Simulation summary

The (1 0 0) surface plane of CaSm2SnC [P4/mmm] was studied in RPBE, where its adsorption energy of N by RPBE equals -1.33 eV.
Within RPBE, the (0001) surface plane of La3Cu2Si4 [P-62m] is found to have an adsorption energy of N by RPBE of -2.03 eV.
The (2 1 0) surface plane of NdRhSi [P213] was studied in RPBE, where its adsorption energy of N by RPBE equals -0.80 eV.
Within RPBE, the (110) surface of EuRu2CP [Cmcm] is found to have an adsorption energy of N by RPBE of -0.86 eV, an adsorption energy of O by RPBE of -0.97 eV and an adsorption energy of N less that of O by RPBE of 0.11 eV.
The (1 1 0) surface plane of LaIrSi [P213] was studied in RPBE, where its adsorption energy of N by RPBE equals -1.09 eV.
The (20-21) surface plane of CaRu3Rh3P4 [P-6m2] was studied in RPBE, where its adsorption energy of N by RPBE equals -0.25 eV.
The (0 0 1) surface plane of GdNiBC [P4/nmm] was studied in RPBE, where its adsorption energy of N by RPBE equals -0.38 eV, its adsorption energy of O by RPBE equals -0.41 eV and its adsorption energy of N less that of O by RPBE equals 0.03 eV.
The (0001) surface plane of LiBa2P [P63/mmc] was studied in RPBE, where its adsorption energy of N by RPBE equals -1.19 eV.
The (1 0 3) surface plane of Os2IrB2 [I4/mmm] was studied in RPBE, where its adsorption energy of N by RPBE equals 0.11 eV, its adsorption energy of O by RPBE equals -0.37 eV and its adsorption energy of N less that of O by RPBE equals 0.48 eV.
Within RPBE, the (110) surface of HoHfN2 [P4/mmm] is found to have an adsorption energy of N by RPBE of 0.65 eV.
The (0 1 0) surface plane of Pa2Ni8P [Amm2] was studied in RPBE, where its adsorption energy of N by RPBE equals -2.11 eV.
Within RPBE, the (1 3 1) surface plane of TbNiGe2 [Cmcm] is found to have an adsorption energy of N by RPBE of -0.03 eV.
Within RPBE, the (0 0 1) surface plane of HoZrSb [I4/mmm] is found to have an adsorption energy of N by RPBE of 0.30 eV.
The (201) surface of Th2Ir2Pb [P4/mbm] was studied in RPBE, where its adsorption energy of N by RPBE equals -0.36 eV.
The (11-20) surface plane of TiV2Ru5Ge2 [R3m] was studied in RPBE, where its adsorption energy of N by RPBE equals -1.33 eV.
Within RPBE, the (0 0 1) surface plane of Nd2Ru2SnC [Immm] is found to have an adsorption energy of N by RPBE of 0.06 eV.